Computed values

| Crystal | Space group | Method | Average volume per atom [A^3/atom] |
|---|---|---|---|
| Cd3 Se1 Te2 | P3m1, #156 | PBEsol | 31.8 |